DFT results

Formula & Symmetry & Functional & Optical dielectric constant (real part, 633 nm) & Optical dielectric constant (imaginary part, 633 nm) \\
\hline
Sr2Zn7Si & P-4m2 & r²SCAN & -5.3 & 20 \\
Sc4CuIn3 & P4/mmm & r²SCAN & 2.7 & 17 \\
Ca6Ag5Ge & Cmmm & r²SCAN & -9.8 & 8.2 \\
Sc3SiN2 & P63/mmc & r²SCAN & -2.0 & 12 \\
MgPd2Zn10 & Fmmm & r²SCAN & -21 & 20 \\
MgRhSn2 & Cmcm & r²SCAN & 1.4 & 23 \\
Ag5GaTe6 & C2/m & r2SCAN+rVV10 & -2.6 & 6.9 \\
La4CSe2S & P2/m & r2SCAN+rVV10 & 1.9 & 4.1 \\
LiPd2In & I4/mmm & r²SCAN & -9.3 & 11 \\
PdAg3 & Pmmn & r²SCAN & -6.1 & 9.4 \\
CoPtTe4 & P2/m & r2SCAN+rVV10 & 1.9 & 23 \\
HfZr2Pd5 & Pbam & r²SCAN & -0.20 & 15 \\
MgAg9Zn2 & P4/mmm & r²SCAN & -16 & 2.8 \\
CoPdCu & P4/nmm & r²SCAN & -14 & 17 \\
LaPt2In7 & I4/mmm & r²SCAN & -9.6 & 19 \\
FeVSe2 & P-4m2 & r2SCAN+rVV10 & 8.3 & 5.1 \\